{"formula": "Si(100)-(2×1), with one H on each dimer atom", "case": "reaction Si-H* + SiH3Cl → Si-Cl* + SiH4, 1.18 nm² cell", "xc": "ωB97M-V//r2SCAN+rVV10", "remark": "not checked against measurements", "energy of the adsorbed products relative to the separated reactants [eV]": -0.25, "overall reaction energy, separated reactants to separated products [eV]": -0.06, "product desorption energy [eV]": 0.19}
{"formula": "aqueous-phase [In(HPO4)(H2O)5]+", "case": "octahedral, singlet, ligand bound by 1 phosphoryl O, protonated at phosphoryl O; ligand, in any protonation state: phosphate", "xc": "ωB97M-V/SMD//B3LYP-D4 with no outer waters", "In partial atomic charge (IAO) [e]": 1.68, "q_IAO(HPO4 ligand) [e]": -1.44, "mean q_IAO per H₂O ligand [e]": 0.15, "charge of the most positive hydrogen atom in the intrinsic atomic orbital basis [e]": 0.447}
{"formula": "N on O's site with added F near the interface of amorphous Al2O3 on amorphous InGaZnO4", "case": "0.2 Å into the amorphous InGaZnO4 from interface 1", "xc": "TASK", "remark": "one site in one model; the glass itself may hold the carrier; includes a wider rearrangement of the stack; the same calculation in HSE06 missed its lab check", "thermodynamic transition level ε(+1/-2) relative to the valence band maximum of amorphous InGaZnO4 [eV]": 1.55}
{"formula": "tetragonal (P4mm) PbTiO3(001) sandwiched between short-circuited Pt(001) electrodes", "case": "t_FE = 17 cation layers, PbO-terminated, film strain ε_xx = ε_yy = -2%, FCC Pt strained to the FE lattice, sharp interfaces, single domain", "xc": "LDA on r2SCAN+rVV10 geometries", "remark": "the same calculation in r2SCAN+rVV10 missed its lab check; includes any change in the interface's bonding", "electron barrier with polarization pointing away from the electrode minus that with it pointing toward the electrode [eV]": 0.62}
{"formula": "a-In-Ga-O (cation ratio In:Ga = 1:2)", "case": "Ga atom (bonded to 5 O; 2.84 Å from the defect) at interstitial H (charge -1; as H on metal; nearest metals In at 1.8 Å, In at 2.0 Å, Ga at 2.8 Å, In at 3.0 Å and In at 3.6 Å)", "xc": "DFT-r2SCAN", "remark": "such values missed their lab check; a learned potential made the glass; usually not the lowest form at this charge; includes a lasting rearrangement of the glass; the sign means little, as η is near 1", "⁷¹Ga quadrupole coupling constant (C_Q) [MHz]": 16.6, "asymmetry parameter of the nuclear quadrupole interaction": 0.90}
{"formula": "B82-Zr2Al", "sg": "P63/mmc", "case": "r2SCAN structure", "xc": "r2SCAN+SOC", "resistivity–mean free path product for transport along a, constant-λ approximation [×10⁻¹⁶ Ω m²]": 15.4, "ρλ along the c axis at constant λ [×10⁻¹⁶ Ω m²]": 9.40, "resistivity scaling figure of merit ρλ (constant-λ approximation, from orientation-averaged σ) [×10⁻¹⁶ Ω m²]": 12.7}
{"formula": "SiH(CH3)2* fragmentation step giving SiHCH3* + CH3* on an Ir(111) slab", "xc": "r2SCAN+rVV10//rev-vdW-DF2", "remark": "the same calculation in rev-vdW-DF2 missed its lab check; the path may rise further; only an estimate, as no saddle converged; a reactant or product has no intact minimum; further bonds break past the saddle", "activation barrier relative to the adsorbed reactant [eV]": 0.09}
{"formula": "C2H6–TiSi2(131) adsorption system (Strukturbericht C54 substrate, Si/Ti termination, Miller indices in the a < b < c setting)", "xc": "optB88-vdW//rev-vdW-DF2", "remark": "the same calculation in rev-vdW-DF2 missed its lab check", "adsorption energy E_ads (negative = bound) [eV]": -0.61, "formation energy referenced to gas-phase CH4 and H2 [eV]": 0.10}
{"formula": "beta-gallium sesquioxide", "case": "O-Ti pair (O_i–Ti_Ga), lowest-energy structure taken separately for each charge", "xc": "DFT-HSE06", "remark": "it may have changed its form; not checked against measurements", "formation enthalpy change of the defect in charge state -1 with -2% equibiaxial strain in the (001) plane, Fermi energy at the valence-band edge [meV]": 362}
{"formula": "the gas-phase dissociative ionization e⁻ + nPrSH → C2H5 + CH2SH⁺ + 2 e⁻", "case": "parent molecule: 1-propanethiol", "xc": "r2SCAN-D4//ωB97X-D3(BJ)", "remark": "not checked against measurements", "thermochemical threshold E_th(0 K) [eV]": 10.82}
{"formula": "hydroxylated α-Al2O3(1-102) (4.1 terminal OH/nm², 4.1 bridging OH/nm²)", "case": "surface O atom (bonded to 3 Al; 1.4 Å below the surface's top heavy atom; one of 5 alike)", "xc": "PBEsol ΔSCF on r2SCAN+rVV10 geometries", "binding energy E_b of the oxygen 1s level with respect to the vacuum level on a scale anchored to one measured peak [eV]": 535.07, "XPS chemical shift of O 1s from the substrate component [eV]": -0.80}
{"formula": "wurtzite Al0.75Sc0.25N doped with 8.33% Lu on the cation sites", "case": "zero stress, single Al32Sc12Lu4N48 SQS, lowest-energy unconstrained switching path found, 48 f.u. reversed", "xc": "r2SCAN+rVV10", "cell volume per cation at the saddle point [Å3]": 23.53, "transition-state c/a ratio": 1.508, "calculated energy gap (at the transition state) [eV]": 3.1}
{"formula": "hydroxylated bixbyite In2O3(111) with 3.4 bridging OH/nm²", "case": "reaction O-H* + Hf(NMe2)4 → O-Hf(NMe2)3* + HNMe2 (first ligand exchange), slab model with a 1.78 nm² lateral cell", "xc": "transition-state theory on HSE06-D3(BJ)//r2SCAN+rVV10", "remark": "r2SCAN+rVV10 missed its lab check on barriers; a barrierless path may exist; a lower path may exist; the products lie above the transition state", "log10 k_ads→TS (k in s⁻¹) at 100 °C": 11.4, "log10 k_ads→TS (k in s⁻¹) at 200 °C": 11.7, "log10 k_ads→TS (k in s⁻¹) at 300 °C": 11.9, "log10 k_ads→TS (k in s⁻¹) at 400 °C": 12.1}
{"formula": "Rh adatom (single) on Rh(111), top layer Rh_3Ag in composition", "xc": "transition-state theory on PBEsol", "remark": "not checked against measurements; functionals disagree on its spin; the added element's arrangement is assumed", "k_hop per path along the easiest direction (T = 25 °C) [s⁻¹]": 7.6e-05, "k_hop per path along the easiest direction (T = 100 °C) [s⁻¹]": 0.16, "k_hop per path along the easiest direction (T = 250 °C) [s⁻¹]": 920, "k_hop per path along the easiest direction (T = 400 °C) [s⁻¹]": 110000}
{"formula": "a-Ga-Zn-O (cation ratio Ga:Zn = 5:1)", "case": "Ga atom (neighbours O at 1.88, 1.88, 1.92, 1.93 and 2.14 Å; nearest metal Ga at 2.85 Å; 4.86 Å from the defect) at an O vacancy (charge +1; the missing O was bonded to 3 Ga; nearest metals Ga at 1.6 Å, Ga at 2.3 Å, Ga at 2.5 Å, Ga at 2.9 Å and Ga at 3.3 Å)", "xc": "HSE06 on r2SCAN geometries", "remark": "not checked against measurements; a learned potential made the glass; it may ionize in a larger cell; this method's Ga and In couplings were 30 to 70% too small in two measured radicals; the isotropic part lacks core polarization; this form is never the stable one in HSE06", "isotropic hyperfine coupling a_iso of gallium-69 [MHz]": 66.1, "principal hyperfine parameter A_ii(⁶⁹Ga), smallest by absolute value [MHz]": 64.6, "intermediate-magnitude principal value of the ⁶⁹Ga hyperfine tensor [MHz]": 64.8, "largest-magnitude principal value of the ⁶⁹Ga hyperfine tensor [MHz]": 68.8}
{"formula": "aqueous [Ru(C2H2N3)(H2O)5]⁺", "case": "octahedral, singlet, ligand bound by 1 ring N; ligand, in any protonation state: 1,2,4-triazole", "xc": "B3LYP-D4/C-PCM with no outer waters", "O-H bond distance (most positive H) [Å]": 0.972, "zero-point energy correction [kJ mol⁻¹]": 461.6, "coordination number of ruthenium": 6}
{"formula": "MoCl5 on p(2×1)-O/W(110), 0.5 ML O in threefold hollows", "case": "coverage 0.88 per nm², reacted: split into MoCl4 (on O and W) and Cl (on W), 1 Mo-Cl bond opened", "xc": "rev-vdW-DF2", "remark": "not checked against measurements; other products may be lower", "reactive adsorption energy E_ads vs. gas-phase adsorbate (more negative = stronger binding) [eV]": -3.25}
{"formula": "amorphous In-Ga oxide (In:Ga = 2:1)", "case": "O atom (bonded to 3 In; to 4 In without the defect; 1.66 Å from the defect) at interstitial H (charge +1; as a hydroxyl; nearest metals Ga at 2.5 Å, Ga at 2.6 Å, In at 2.7 Å, In at 2.8 Å and In at 2.9 Å)", "xc": "HSE06 on r2SCAN geometries", "remark": "such values missed their lab check; a learned potential made the glass", "¹⁷O quadrupolar coupling constant C_Q [MHz]": 3.25}
{"formula": "three-pulse thermal ALD process for MoSi2 with Mo(PF3)6 first, SiH4 second and H2 third on Si-terminated tetragonal MoSi2(112)", "case": "doses: 10 Pa for 2 s then 100 Pa for 10 s then 100 Pa for 10 s, with 5 s purges", "xc": "a mean-field microkinetic model on optB88-vdW//rev-vdW-DF2 (worse than guessing on published processes)", "remark": "this model missed its lab check; saturation is unsure, as dense layers rebuild the surface; no growth of MoSi2; that may be false, as this functional puts deposition too far uphill", "net number of Mo atoms deposited per unit area per cycle at 100 °C [atoms/nm²]": 0.00, "net number of Si atoms deposited per unit area per cycle at 100 °C [atoms/nm²]": 0.00, "net number of Mo atoms deposited per unit area per cycle at 200 °C [atoms/nm²]": 0.00, "net number of Si atoms deposited per unit area per cycle at 200 °C [atoms/nm²]": 0.00, "net number of Mo atoms deposited per unit area per cycle at 400 °C [atoms/nm²]": 0.00, "net number of Si atoms deposited per unit area per cycle at 400 °C [atoms/nm²]": 0.00}
{"formula": "clean silicon (001) surface with a 2×1 reconstruction", "case": "reaction 2 As (top layer) → As2(g) + a dimer vacancy (desorption of a group V dimer) at the two atoms of one dimer (bare As and bare As), slab model with a 2.36 nm² lateral cell", "xc": "HSE06-D3(BJ)//r2SCAN+rVV10", "remark": "not checked against measurements; its electronic state is in doubt; no saddle was found", "activation energy [eV]": 5.95}
{"formula": "reaction Mo(PhEt)2* → Mo(cyclo[C(CHCH3)CHCHCHCHCH])(PhEt)* + H* on Mo(110) precovered with 4.6 NH per nm²", "case": "1.75 nm² cell, PhEt: ethylbenzene", "xc": "harmonic transition-state theory on RPBE//rev-vdW-DF2", "remark": "may be too fast, as any rise to the separated fragments isn't counted; the reactant is unbound in this method, so this means little", "base-10 logarithm of the forward reaction rate constant in s⁻¹ at 200 °C": 13.0, "base-10 logarithm of the forward reaction rate constant in s⁻¹ at 300 °C": 13.0, "base-10 logarithm of the forward reaction rate constant in s⁻¹ at 400 °C": 13.0}
{"formula": "gaseous V(vinyl)Cl3", "case": "name: trichloro(vinyl)vanadium", "xc": "CCSD(T)//ωB97X-D3(BJ)", "remark": "not checked against measurements", "adiabatic ionization energy (AIE) including structural rearrangement of the cation [eV]": 8.79}
{"formula": "an O vacancy near the interface of SiO2 on 4H-SiC(11-20)", "case": "2.0 Å into the amorphous SiO2 from interface 1, at a site bonded to 2 Si", "xc": "DFT-r2SCAN", "remark": "one site in one model; shallow levels aren't counted; the carrier is trapped on other atoms nearby", "equilibrium defect charge at E_F − E_V = 0, referenced to the 4H-SiC valence band [e]": 0.00, "stable charge q for a Fermi energy at the 4H-SiC conduction-band edge [e]": -1}
{"formula": "gas-phase dissociative ionization e⁻ + SiF4(PMe3) → SiF3(PMe3) + F⁺ + 2 e⁻", "xc": "B2GP-PLYP-D3(BJ)//ωB97X-D3(BJ)", "remark": "not checked against measurements", "thermochemical threshold E_th(0 K) [eV]": 23.89}